* Cs1 Cu1 Gd2 S4 in Cmcm: r2SCAN+rVV10 shear elastic modulus 34 GPa, elastic modulus (E) 85 GPa
* SrZn2Sb2 in I4/mmm: r2SCAN+rVV10 density 5.93 g/cm³, decomposition energy (negative if stable) 79 meV per atom, cohesive energy per atom 2.69 eV per atom
* Bi3 Ca2 Na2 in I2$_{1}$3: r2SCAN, from the optical spectrum conduction-electron plasma energy 1.86 eV
* Cs7Cu7O12(O2)2 in C2/m, (110) surface: r2SCAN+U E$_{surf}$ 0.1 J/m2
* KLi2Ba4Fe2H15 in P-3m1, temperature: 300: Boltzmann equation in r2SCAN BTE-calculated mean phonon thermal conductivity κ$_{ph}$ at 300 K using the r²SCAN functional 4.20 W/mK, lattice thermal conductivity along the least conductive direction at 300 K (r2SCAN) 2.82 W/mK, r2SCAN anisotropy ratio (max/min) of the lattice thermal conductivity κ$_{L}$ at 300 K 1.7, average frequency-normalised phonon broadening at 300 K at the r2SCAN level 2.2 %, r2SCAN BTE coherent share of κ$_{lat}$ at 300 K 4.02 %
* Cu1 Lu1 O3 in Pbcm: r2SCAN+U+rVV10 K$_{0}$ 158 GPa
* Hf3Zr2NbN6 in C2/m: r2SCAN magnetization M 0.0 μ_B/atom
* Ag7 Hg1 Nb7 O24 Zr1 in R3, gap: HSE06, wavelength: 589, thickness: 500: r2SCAN with independent particles and HSE06's gap spread in the absorption edge across light polarizations 0.04 eV, absorption coefficient at 589 nm 0.00 per μm, theoretical maximum solar cell efficiency for a film 500 nm thick 0.8 %, ion-clamped dielectric constant within the independent-particle approximation (IPA) 5.38, Abbe number 19.4
* Ba1 K1 Nb2 O6 in Fm$\bar{3}$m: r2SCAN magnetization M 0.0 μ_B/atom
* tolovkite (IrSbS) in P2$_{1}$3: r2SCAN+D4 density 10.37 g/cm³, decomposition energy (negative if stable) -119 meV per atom [expt.: density 10.45 g/cm³ (pyrite type, 298 K, ordered, X-ray density)]
* LaPt in Cmcm: r2SCAN atomic volume 25 A^3/atom
* Mg3 N1 in R$\bar{3}$c: PBEsol shear elastic modulus 19 GPa, elastic modulus (E) 50 GPa
* Ga1 Ge1 Li1 P2 S2 Zn1 in P$\bar{4}$2$_{1}$m: HSE06 E$_{form}$ -0.7 eV per atom
* Mn2 Ni1 Se4 in Fd$\bar{3}$m: r2SCAN E$_{form}$ -0.7 eV per atom
* Se$_{2}$O$_{5}$ (diselenium pentoxide) in P2$_{1}$/c: HSE06+D3 calculated smallest valence-to-conduction band separation at the same k-point 4.78 eV, density 3.72 g/cm³, decomposition energy (negative if stable) 83 meV per atom
* GaAl4N5 in I-4m2: HSE06 calculated smallest valence-to-conduction band separation at the same k-point 4.61 eV, calculated band gap in the presence of spin-orbit coupling 4.43 eV, density 3.88 g/cm³, decomposition energy (negative if stable) 25 meV per atom
* O6 Pt2 V1 in I4/m: r2SCAN+U K$_{0}$ 135 GPa
* B7 Be1 Zr4 (011) surface in Cmm2: r2SCAN E$_{surf}$ 2.9 J/m2
* Ca1 I1 Mn1 N1 in Pmmn: r2SCAN K$_{0}$ 30 GPa
* cadmium metagermanate perovskite: r2SCAN density 7.54 g/cm³, decomposition energy (negative if stable) 82 meV per atom, cohesive energy per atom 4.26 eV per atom [expt.: CdGeO3 (diopside type, C2/c): density 5.7 g/cm³ (direct density measurement)]
* Ba2 O4 Ta1 in P4/mmm: r2SCAN plasma energy (minimum over polarisation directions) 0.78 eV, second-largest principal plasma energy ħω_p as a fraction of the largest 1, total solar absorptance of a smooth, flat surface 54 %, light transmittance τ$_{v}$ of a layer of thickness 10 nm under daylight illumination 96 %, plasmonic quality factor −ε$_{1}$/ε$_{2}$ at 633 nm 0.06, R(633 nm) 22 %
* Al5 Ga3 Nb2 Si2 in P321: PBEsol density 5.23 g/cm³, decomposition energy (negative if stable) 73 meV per atom, density of states at the Fermi energy 0.19 per eV per atom
* Ba3CeTe7 in Imm2: r2SCAN+rVV10 shear elastic modulus 15 GPa, elastic modulus (E) 38 GPa
* Ba1 O1 Se1 Zn1 in Cmcm: HSE06 magnetization M 0.0 μ_B/atom
* Al4 Ga2 Na1 Ni1 in P4/mmm: r2SCAN shear elastic modulus 42 GPa, elastic modulus (E) 106 GPa
* O6 Ta2 V1 in Pbcn: r2SCAN+U shear elastic modulus 77 GPa, elastic modulus (E) 200 GPa
* Cu1 Hf1 in Cm: r2SCAN atomic volume 17 A^3/atom
* Nb2RhB2 in P4/mnc, (210) surface: r2SCAN E$_{vac}$ − E$_{F}$ 4.5 eV
* Cr3Al2Ge4 in Pmmn: r2SCAN+DMFT at 600 K with a fixed double counting sensitivity of the electrical resistivity to a factor-of-ten decrease in the assumed scattering rate 4 %, DMFT power factor in the paramagnetic state at 600 K 0.0 μW/(cm K²), electronic contribution to the thermal conductivity of the paramagnetic phase at 600 K (DMFT) 5.0 W/mK
* HfTaW2C in P4/mmm: r2SCAN magnetization M 0.0 μ_B/atom
* Bi2 H1 La3 O3 Th1 in Pmm2: HSE06 E$_{form}$ -2.4 eV per atom
* Cu1 Ir1 O2 in R$\bar{3}$m: r2SCAN+U magnetization M 0.0 μ_B/atom